First-principles data

[vdW-DF2] In4IrSr in Pmma, #51: electronic density of states near the Fermi level (within about 0.4 eV) = 0.412 states/eV per atom
[LC-ωPBE] SnSiGe2 in Pm, neutral Sn-on-Ge antisite (next to 3 Ge and 1 Sn), 32-atom cell: computed largest gap near E_F = 4.106 eV, computed HOMO-LUMO gap = 4.106 eV
[PBEsol] InNb3 in P4/mmm, #123, (110)-oriented surface, 12.0 Å thick: electronic density of states near the Fermi level (within about 0.2 eV) = 0.876 states/eV per atom
[B3LYP] BaMoO4 in C2/c, Ca substituting for Mo, 1 in 4 (remark: doubtful): computed largest gap near E_F = 2.919 eV [experimental value: undoped BaMoO4 (scheelite, I41/a): optical gap = 4.47 eV (powder, ball-milled 30 min at 850 rpm, crystallite size 27 nm, UV-Vis absorption)]